Simulation summary

Calculations on a Si atom (bonded to 1 H at 1.48 Å, 2 Si at 2.34 to 2.36 Å and 1 Ge at 2.39 Å; bonded to the added H; 1.5 Å into the Si0.75Ge0.25 from the Si0.75Ge0.25/SiO2 interface at the channel's upper face) at a Si vacancy with added 3 H (charge +1; 2.9 Å into the Si0.75Ge0.25 from the Si0.75Ge0.25/SiO2 interface at the channel's upper face) in a stack of HfO₂/SiO₂ on (001) Si₀.₇₅Ge₀.₂₅ coherently strained to silicon with DFT-HSE06 (remark: one small model of the interface; the alloy is an ordered stand-in) yield a ground-state intrinsic atomic orbital (IAO) charge on the silicon atom of -0.06 e.

With DFT-HSE06, we obtain for a Si atom (bonded to 2 Ge at 2.39 Å and 1 Si at 2.48 Å; 2.0 Å from the defect's centre; 4.9 Å into the Si0.5Ge0.5 from the interface) at a Si vacancy (charge 0; 3.5 Å into the Si0.5Ge0.5 from the interface) in a stack of pseudomorphic Si0.5Ge0.5 on Si(001) (remark: one small model of the interface) a ground-state intrinsic atomic orbital (IAO) charge on the silicon atom of 0.04 e.

With DFT-HSE06, we obtain for a Si atom (bonded to 4 O at 1.58 to 1.70 Å; 4.7 Å from the defect's centre; 1.0 Å into the amorphous SiO2 from the interface) at an O vacancy with added 2 H (charge +4; 0.4 Å into the amorphous SiO2 from the interface) in a stack of orthorhombic Hf0.5Zr0.5O2(100) on amorphous SiO2 (remark: one small model of the interface; the alloy is an ordered stand-in; the passivant doesn't stay bonded at the defect) a ground-state intrinsic atomic orbital (IAO) charge on the silicon atom of 1.77 e.

With DFT-HSE06, we obtain for a Si atom (bonded to 3 O at 1.60 to 1.62 Å and 1 Br at 2.20 Å; bonded to the added Br; 3.2 Å into the amorphous SiO2 from the interface) at a Si dangling bond (backed by three O) with added Br (charge 0; 2.9 Å into the amorphous SiO2 from the interface) in a stack of SiO₂/Si(001) stack (remark: one small model of the interface) a ground-state intrinsic atomic orbital (IAO) charge on the silicon atom of 1.61 e.

Calculations on a Si atom (bonded to 3 O at 1.59 to 1.63 Å and 1 Si at 2.39 Å; 1.1 Å from the defect's centre; 4.2 Å into the amorphous SiO2 from the interface) at an O vacancy (charge 0; 3.1 Å into the amorphous SiO2 from the interface) in a stack of SiO2 on 4H-SiC(11-20) with DFT-HSE06 (remark: one small model of the interface) yield a ground-state intrinsic atomic orbital (IAO) charge on the silicon atom of 1.48 e.